DFT results

hybrid DFT (HSE06) gives substitutional magnesium on the gallium site next to substitutional indium on the gallium site in beta-Ga2O3 (charge +1, spin 1, on the Ga site with 6 O at a mean 2.00 Å and the Ga site with 6 O at a mean 2.00 Å, about C1 symmetry, nucleus: Ga with 4 O at 1.81 to 1.91 Å, 3.65 Å from the atom with the most spin) (remark: the isotropic part lacks core polarization) a ⁶⁹Ga isotropic hyperfine coupling of -39.8 MHz and an anisotropic part (A∥ − a_iso)/2 of the ⁶⁹Ga hyperfine interaction of 1.10 MHz. PBEsol on HSE06 geometries predicts that substitutional cadmium on the gallium site next to substitutional calcium on the gallium site in hexagonal GaN (charge -1, spin 1/2, about Cs symmetry, nucleus: Ga with 4 N at 1.94 to 1.96 Å, 3.34 Å from the atom with the most spin) (remark: the isotropic part lacks core polarization) has a ⁶⁹Ga isotropic hyperfine coupling of -9.24 MHz and an anisotropic part (A∥ − a_iso)/2 of the ⁶⁹Ga hyperfine interaction of 0.42 MHz.